Simulation summary

CaLa₈Co₂ in C2/m by r²SCAN => bare Drude plasma energy 1.99 eV, smallest principal value of unscreened ħω_p 1.76 eV, lowest volume plasmon energy E_p 10.56 eV, localised surface plasmon Q factor (−ε_1/ε_2) for 633 nm light 0.26, solar absorptance α_s (opaque) 38 %, fraction of daylight transmitted by a 10-nm-thick film 22 %
Sc₃AgO in Pm-3m by r²SCAN => bare Drude plasma energy 1.79 eV, lowest volume plasmon energy E_p 7.33 eV, solar absorptance α_s (opaque) 51 %, fraction of daylight transmitted by a 10-nm-thick film 25 %, average interband contribution to Im(ε) in the 800–2500 nm range 23
La2Y2CSb2 in I4/mmm by r2SCAN+rVV10 => bare Drude plasma energy 2.81 eV, smallest principal value of unscreened ħω_p 2.56 eV, lowest volume plasmon energy E_p 13.85 eV, solar absorptance α_s (opaque) 60 %, fraction of daylight transmitted by a 10-nm-thick film 43 %, energy width ΔE of the hyperbolic window 0.00 eV
Tc₅Si₃ in I4/mcm by r²SCAN => bare Drude plasma energy 2.92 eV, smallest principal value of unscreened ħω_p 2.51 eV, solar absorptance α_s (opaque) 40 %, fraction of daylight transmitted by a 10-nm-thick film 19 %, average interband contribution to Im(ε) in the 800–2500 nm range 51
Sc₄GaS₃ in I4/mmm by r²SCAN => bare Drude plasma energy 3.38 eV, smallest principal value of unscreened ħω_p 3.13 eV, lowest volume plasmon energy E_p 12.31 eV, solar absorptance α_s (opaque) 52 %, fraction of daylight transmitted by a 10-nm-thick film 39 %, energy width ΔE of the hyperbolic window 0.00 eV
Ca5PdIn4 in P4/mmm by r²SCAN => bare Drude plasma energy 5.76 eV, smallest principal value of unscreened ħω_p 5.39 eV, lowest volume plasmon energy E_p 10.64 eV, localised surface plasmon Q factor (−ε_1/ε_2) for 633 nm light 1.1, solar absorptance α_s (opaque) 32 %, fraction of daylight transmitted by a 10-nm-thick film 42 %
Y₂MgRh₅Ge₂ in P4/mbm by r²SCAN => bare Drude plasma energy 3.44 eV, smallest principal value of unscreened ħω_p 2.04 eV, lowest volume plasmon energy E_p 12.97 eV, localised surface plasmon Q factor (−ε_1/ε_2) for 633 nm light 0.18, solar absorptance α_s (opaque) 43 %, fraction of daylight transmitted by a 10-nm-thick film 32 %
Sc2IrGe in P21/m by r²SCAN => bare Drude plasma energy 3.72 eV, smallest principal value of unscreened ħω_p 1.91 eV, lowest volume plasmon energy E_p 14.34 eV, solar absorptance α_s (opaque) 47 %, fraction of daylight transmitted by a 10-nm-thick film 25 %, energy width ΔE of the hyperbolic window 0.00 eV
Mg₄IrPd₃ in P4/mmm by r²SCAN => bare Drude plasma energy 5.65 eV, smallest principal value of unscreened ħω_p 5.27 eV, lowest volume plasmon energy E_p 15.15 eV, localised surface plasmon Q factor (−ε_1/ε_2) for 633 nm light 0.65, solar absorptance α_s (opaque) 32 %, fraction of daylight transmitted by a 10-nm-thick film 29 %
CaAg5Zn7 in Imm2 by r²SCAN => bare Drude plasma energy 5.48 eV, smallest principal value of unscreened ħω_p 5.28 eV, lowest volume plasmon energy E_p 9.51 eV, localised surface plasmon Q factor (−ε_1/ε_2) for 633 nm light 2.5, solar absorptance α_s (opaque) 16 %, fraction of daylight transmitted by a 10-nm-thick film 34 %
LaAu2InSn in P4/nmm by r²SCAN => bare Drude plasma energy 4.79 eV, smallest principal value of unscreened ħω_p 4.53 eV, lowest volume plasmon energy E_p 11.67 eV, solar absorptance α_s (opaque) 43 %, fraction of daylight transmitted by a 10-nm-thick film 26 %, energy width ΔE of the hyperbolic window 0.00 eV
Ni₅AlB₂ in Immm by r²SCAN => bare Drude plasma energy 4.26 eV, smallest principal value of unscreened ħω_p 3.26 eV, lowest volume plasmon energy E_p 14.94 eV, localised surface plasmon Q factor (−ε_1/ε_2) for 633 nm light 0.41, solar absorptance α_s (opaque) 38 %, fraction of daylight transmitted by a 10-nm-thick film 30 %
Y₃Cu₂Ag in P4/mmm by r²SCAN => bare Drude plasma energy 4.86 eV, smallest principal value of unscreened ħω_p 4.64 eV, lowest volume plasmon energy E_p 11.83 eV, localised surface plasmon Q factor (−ε_1/ε_2) for 633 nm light 0.54, solar absorptance α_s (opaque) 38 %, fraction of daylight transmitted by a 10-nm-thick film 50 %
BaInSi in Imma by r²SCAN => bare Drude plasma energy 3.79 eV, smallest principal value of unscreened ħω_p 2.79 eV, lowest volume plasmon energy E_p 11.02 eV, solar absorptance α_s (opaque) 49 %, fraction of daylight transmitted by a 10-nm-thick film 37 %, energy width ΔE of the hyperbolic window 0.00 eV
Ti₂Nb₅Ru in Pbam by r²SCAN => bare Drude plasma energy 5.27 eV, smallest principal value of unscreened ħω_p 4.04 eV, lowest volume plasmon energy E_p 10.72 eV, localised surface plasmon Q factor (−ε_1/ε_2) for 633 nm light 0.18, solar absorptance α_s (opaque) 33 %, fraction of daylight transmitted by a 10-nm-thick film 18 %
Sr₂Ir₃ZnSi₄ in P-4m2 by r²SCAN => bare Drude plasma energy 4.29 eV, smallest principal value of unscreened ħω_p 2.84 eV, lowest volume plasmon energy E_p 16.30 eV, localised surface plasmon Q factor (−ε_1/ε_2) for 633 nm light 0.97, solar absorptance α_s (opaque) 35 %, fraction of daylight transmitted by a 10-nm-thick film 40 %
La₂Mg₃Cu₉ in C222 by r²SCAN => bare Drude plasma energy 3.93 eV, smallest principal value of unscreened ħω_p 3.69 eV, lowest volume plasmon energy E_p 12.07 eV, localised surface plasmon Q factor (−ε_1/ε_2) for 633 nm light 0.51, solar absorptance α_s (opaque) 33 %, fraction of daylight transmitted by a 10-nm-thick film 27 %
BaTaS₃ in P6₃/mmc by r²SCAN => bare Drude plasma energy 2.45 eV, smallest principal value of unscreened ħω_p 1.40 eV, lowest volume plasmon energy E_p 1.45 eV, above-plasmon transparency window width 0.90 eV, solar absorptance α_s (opaque) 71 %, fraction of daylight transmitted by a 10-nm-thick film 61 %
TiNbMo2 in Fm-3m by r²SCAN => bare Drude plasma energy 7.75 eV, lowest volume plasmon energy E_p 11.00 eV, localised surface plasmon Q factor (−ε_1/ε_2) for 633 nm light 0.12, solar absorptance α_s (opaque) 32 %, fraction of daylight transmitted by a 10-nm-thick film 21 %, average interband contribution to Im(ε) in the 800–2500 nm range 38
CaNi₂Zn₃ in P6/mmm by r²SCAN => bare Drude plasma energy 5.65 eV, smallest principal value of unscreened ħω_p 4.50 eV, lowest volume plasmon energy E_p 11.89 eV, localised surface plasmon Q factor (−ε_1/ε_2) for 633 nm light 0.14, solar absorptance α_s (opaque) 36 %, fraction of daylight transmitted by a 10-nm-thick film 30 %
BaCaAu₂Ge₂ in P-3m1 by r²SCAN => bare Drude plasma energy 3.47 eV, smallest principal value of unscreened ħω_p 3.07 eV, lowest volume plasmon energy E_p 11.68 eV, solar absorptance α_s (opaque) 52 %, fraction of daylight transmitted by a 10-nm-thick film 28 %, energy width ΔE of the hyperbolic window 0.00 eV
La2Ir4InGe3 in P-4m2 by r²SCAN => bare Drude plasma energy 3.82 eV, smallest principal value of unscreened ħω_p 2.97 eV, lowest volume plasmon energy E_p 14.25 eV, solar absorptance α_s (opaque) 46 %, fraction of daylight transmitted by a 10-nm-thick film 26 %, energy width ΔE of the hyperbolic window 0.00 eV
Hf₃Rh₂Al₃ in P-62m by r²SCAN => bare Drude plasma energy 3.91 eV, smallest principal value of unscreened ħω_p 2.95 eV, lowest volume plasmon energy E_p 16.71 eV, localised surface plasmon Q factor (−ε_1/ε_2) for 633 nm light 0.08, solar absorptance α_s (opaque) 39 %, fraction of daylight transmitted by a 10-nm-thick film 19 %
BaRh2GeAs in I4mm by r²SCAN => bare Drude plasma energy 3.44 eV, smallest principal value of unscreened ħω_p 2.69 eV, solar absorptance α_s (opaque) 52 %, fraction of daylight transmitted by a 10-nm-thick film 33 %, average interband contribution to Im(ε) in the 800–2500 nm range 19